DFT results

ωB97M-V without VV10//ωB97X-D3(BJ) run on gaseous Hf(NH2)2(NMe2)2, name: diamidobis(dimethylamido)hafnium (remark: not checked against measurements) finished: average static electronic dipole polarizability = 19.6 Å³
RPBE//rev-vdW-DF2 run on cyclo[C(CCH)CHCHCHCH]* + * → cyclo[C(CCH)CCHCHCH]* + H* on CoAl(110) (Al/Co-terminated) finished: activation barrier relative to the adsorbed reactant = 0.57 eV
harmonic transition-state theory on rev-vdW-DF2 run on the reaction BH2F* → BH2* + F* on Ru(0001) (remark: this method missed its lab check on barriers; a bond is so stretched that an adsorbate may be little more than its pieces) finished: base-10 logarithm of the forward reaction rate constant in s⁻¹ at 200 °C = -2.4, base-10 logarithm of the forward reaction rate constant in s⁻¹ at 300 °C = 0.2, base-10 logarithm of the forward reaction rate constant in s⁻¹ at 400 °C = 2.0
LC-ωPBE-D3(BJ)/SMD//B3LYP-D4 with no outer waters run on aqueous conversion of [Zn(C6H4O2)(H2O)4] (octahedral, singlet, ligand bound by 2 phenolic O) to [Zn(C6H4O2)(H2O)3] (trigonal bipyramidal, singlet, ligand bound by 2 phenolic O), balanced by liquid water; ligand, in any protonation state: catecholate (remark: not checked against measurements) finished: ΔG⦵ at 25 °C = -11.0 kJ mol⁻¹
B2GP-PLYP-D3(BJ)//ωB97X-D3(BJ) run on gaseous MnI(CO)5, name: pentacarbonyliodomanganese (remark: not checked against measurements; the double hybrid and the other functionals disagree) finished: first adiabatic ionization energy = 9.39 eV
r2SCAN+rVV10 run on amorphous HfO2 with 6.7 OH per nm², carrying the product of Mo(CO)6 → Mo(CO)5* + CO, H2 adsorbed, 1.19 nm² cell (remark: not checked against measurements; one patch of a glass that a learned potential made) finished: E_ads of the molecule (negative = bound) = -0.11 eV
r2SCAN run on wurtzite GaN [P63mc], B substituting for Ga paired with O substituting for N, q = +1 finished: N Bader charge (mean of 3 atoms, 2.1 Å from defect centre) = -1.82 e, Ga Bader charge (mean of 3 atoms, 2.6 Å from defect centre) = 1.67 e, Bader effective charge of an individual Ga atom at a distance of 2.9 Å from the defect center = 1.62 e, Ga Bader charge (mean of 4 atoms, 3.2 Å from defect centre) = 1.62 e, Ga Bader charge (mean of 2 atoms, 3.7 Å from defect centre) = 1.61 e, N Bader charge (mean of 2 atoms, 3.9 Å from defect centre) = -1.61 e
PBEsol + Landauer transport run on interstitial C at the Σ23 (5 -14 3)/(-5 -13 6) asymmetric GB of bcc Mo, θ = 40.5°, site 17 of 82, sorted from most to least stable with an ML potential, 0.66 solute atoms nm⁻² (remark: the same calculation in r2SCAN missed its lab check on pure metals' clean boundaries) finished: increase in resistance-area product over the clean boundary = 0.060 fΩ m², specific resistance = 0.952 fΩ m², mean electron reflection probability for incidence from the (5 -14 3) grain = 54.7 %, mean electron reflection probability for incidence from the (-5 -13 6) grain = 54.2 %, Landauer G/A = 0.5722 ×10¹⁵ S/m²